Simulation summary

- a-InGaZnO4 at a low density of 5.53 g/cm³, O atom (bonded to 1 Ga and 2 Zn; 3.79 Å from the defect) at interstitial H (charge -1; as H on metal; nearest metals Ga at 1.5 Å, Ga at 2.7 Å, Ga at 2.8 Å, Ga at 3.2 Å and Zn at 3.3 Å): LAK on r2SCAN geometries (remark: such values missed their lab check; a learned potential made the glass; usually not the lowest form at this charge; includes a lasting rearrangement of the glass) ¹⁷O quadrupolar coupling constant C_Q 4.90 MHz
- amorphous InGaO_x (In/Ga = 1/5), O atom (bonded to 3 Ga; 2.63 Å from the defect) at an O vacancy holding one H (charge -1; as H on metal; the missing O was bonded to 1 In and 2 Ga; nearest metals Ga at 1.8 Å, In at 2.1 Å, Ga at 2.1 Å, Ga at 3.4 Å and Ga at 3.6 Å): HSE06 on r2SCAN geometries (remark: such values missed their lab check; a learned potential made the glass; metals trap two of the electrons, and in HSE06 such forms are almost never as stable as charge +1) ¹⁷O quadrupolar coupling constant C_Q 4.51 MHz
- amorphous GaZnO_x (Ga/Zn = 2/1), O atom (bonded to 3 Ga; 3.19 Å from the defect) at an O vacancy holding one H (charge +1; as H on metal; the missing O was bonded to 2 Ga and 1 Zn; nearest metals Ga at 1.7 Å, Zn at 1.8 Å, Ga at 3.0 Å, Zn at 3.3 Å and Ga at 3.5 Å): r2SCAN (remark: such values missed their lab check; a learned potential made the glass) ¹⁷O quadrupolar coupling constant C_Q 5.15 MHz, quadrupolar asymmetry parameter ηQ 0.59
- amorphous In-Ga oxide (In:Ga = 2:1), O atom (bonded to 2 In and 2 Ga at 1.89 to 2.37 Å), defect-free, quenched sample 8: r2SCAN with semicore states (remark: such values missed their lab check; a learned potential made the glass; the sign means little, as η is near 1) ¹⁷O quadrupolar coupling constant C_Q -2.58 MHz
- amorphous InGaO_x (In/Ga = 1/2), O atom (bonded to 2 In and 2 Ga; 3.44 Å from the defect) at interstitial H (charge -1; as a hydroxyl; nearest metals Ga at 2.4 Å, In at 2.7 Å, Ga at 2.8 Å, Ga at 3.1 Å and Ga at 3.2 Å): HSE06 on r2SCAN geometries (remark: such values missed their lab check; a learned potential made the glass; metals trap two of the electrons, and in HSE06 such forms are almost never as stable as charge +1; includes a lasting rearrangement of the glass) ¹⁷O quadrupolar coupling constant C_Q -1.96 MHz
- amorphous Ga-Zn oxide (Ga:Zn = 5:1), O atom (bonded to 2 Ga and 1 Zn; 3.32 Å from the defect) at an O vacancy (charge +2; the missing O was bonded to 3 Ga; nearest metals Ga at 1.8 Å, Ga at 2.4 Å, Ga at 2.6 Å, Ga at 2.9 Å and Ga at 3.3 Å): LAK on r2SCAN geometries (remark: such values missed their lab check; a learned potential made the glass; includes a lasting rearrangement of the glass) ¹⁷O quadrupolar coupling constant C_Q 4.26 MHz
- non-crystalline In–Ga–Zn oxide with [In]:[Ga]:[Zn] = 2:3:1, O atom (bonded to 2 In and 2 Ga; 2.71 Å from the defect) at an O vacancy holding two H (charge 0; as two H on metals; the missing O was bonded to 2 In and 2 Ga; nearest metals Ga at 2.2 Å, In at 2.3 Å, In at 2.4 Å, Ga at 2.5 Å and In at 3.4 Å): LAK on r2SCAN geometries (remark: such values missed their lab check; a learned potential made the glass; the sign means little, as η is near 1) ¹⁷O quadrupolar coupling constant C_Q -2.69 MHz